First-principles data

Compound & Symmetry & System & Method & Remark & Specific surface energy [J/m2] \\
\hline
AgNiS2(11-20) slab & P6_3/mmc, #194 & 5.0 Å film & GGA-PBEsol & - & 0.6 \\
CoCu2Al3(11-20) slab & P3m1, #156 & 6.8 Å film & PET-OMat-S (machine-learned potential) & - & 1.4 \\
Fe5Ga & C2/m & (110) surface, 10.4 Å film & r²SCAN & - & 2.5 \\
LaNi4Si2(101) slab & I4/mcm, #140 & 5.1 Å film & PET-OMat-S (machine-learned potential) & - & 1.3 \\
BaPt2In(10-10) slab & P6_3/mmc, #194 & 12.0 Å film & GGA-PBEsol & - & 1.3 \\
PtCu3(100) slab & I4/mmm, #139 & 3.7 Å film & DFT-LDA & doubtful: it includes the strain energy of another functional's geometry & 2.1 \\
Al5PAsSb3(100) slab & Imm2, #44 & 8.4 Å film & GGA-PBEsol & - & 0.7 \\
BaI4(100) slab & P-1, #2 & 11.5 Å film & revTPSS & doubtful: it includes the strain energy of another functional's geometry & 0.1 \\